Computed values

Crystal; Symmetry; Functional; Static index of refraction (electronic only); ion-clamped dielectric constant; Optical constant n at 589 nm; Optical anisotropy Δn in the long-wavelength limit; Optical birefringence at 589 nm; Energy at which direct absorption first reaches 1 per micrometre [eV]; experiment
V3O5; P-1; r2SCAN+U shifted to the HSE06 gap; 2.63; 6.92; 3.31; 0.291; 0.733; 1.88; V3O5 (semiconducting low-temperature phase, P2/c): electronic permittivity 3.3 (single crystal, 296 K, reflectance spectra)
TiNaCsS3; C2/c; r2SCAN+rVV10 shifted to the HSE06 gap; 2.28; 5.18; 2.54; 0.223; 0.426; 2.33; -